Calculated properties

formula & space group & functional & result \\
\hline
TiAu4 & I4/m & r2SCAN & average phonon frequency of the Ti atoms 194 cm^-1; average phonon frequency of the Au atoms 95 cm^-1 \\
LiSb2F7 & Pnma & r²SCAN+rVV10 & average phonon frequency of the Li atoms 388 cm^-1; average phonon frequency of the Sb atoms 158 cm^-1; average phonon frequency of the F atoms 273 cm^-1 \\
YCu2O4 & C2/c & r2SCAN & average phonon frequency of the Y atoms 184 cm^-1; average phonon frequency of the Cu atoms 252 cm^-1; average phonon frequency of the O atoms 443 cm^-1 \\
FePdSbO6 & P-31c & r²SCAN+U & average phonon frequency of the Fe atoms 214 cm^-1; average phonon frequency of the Pd atoms 277 cm^-1; average phonon frequency of the Sb atoms 232 cm^-1; average phonon frequency of the O atoms 476 cm^-1 \\
CsVBr3 & P63/mmc & r²SCAN+U+rVV10 & average phonon frequency of the Cs atoms 51 cm^-1; average phonon frequency of the V atoms 198 cm^-1; average phonon frequency of the Br atoms 107 cm^-1 \\
CoFeF4 & P21/c & r²SCAN+U & average phonon frequency of the Co atoms 220 cm^-1; average phonon frequency of the Fe atoms 217 cm^-1; average phonon frequency of the F atoms 288 cm^-1 \\
monazite-type LaAsO4 & P21/c & r2SCAN & average phonon frequency of the La atoms 129 cm^-1; average phonon frequency of the As atoms 333 cm^-1; average phonon frequency of the O atoms 441 cm^-1 \\
Sc3BO6 & Cmc21 & r2SCAN & average phonon frequency of the Sc atoms 285 cm^-1; average phonon frequency of the B atoms 773 cm^-1; average phonon frequency of the O atoms 482 cm^-1 \\
CdZn2Se3 & Cc & r²SCAN+rVV10 & average phonon frequency of the Cd atoms 103 cm^-1; average phonon frequency of the Zn atoms 146 cm^-1; average phonon frequency of the Se atoms 158 cm^-1 \\
AgAlGeO4 & I-4 & r2SCAN & average phonon frequency of the Ag atoms 77 cm^-1; average phonon frequency of the Al atoms 472 cm^-1; average phonon frequency of the Ge atoms 296 cm^-1; average phonon frequency of the O atoms 478 cm^-1 \\
Sr2Cu2TeO6Br2 & P21/c & r2SCAN & average phonon frequency of the Sr atoms 112 cm^-1; average phonon frequency of the Cu atoms 211 cm^-1; average phonon frequency of the Te atoms 252 cm^-1; average phonon frequency of the Br atoms 90 cm^-1; average phonon frequency of the O atoms 447 cm^-1 \\
Rb2Li14Pb3O14 & Immm & r2SCAN & average phonon frequency of the Rb atoms 75 cm^-1; average phonon frequency of the Li atoms 441 cm^-1; average phonon frequency of the Pb atoms 137 cm^-1; average phonon frequency of the O atoms 372 cm^-1 \\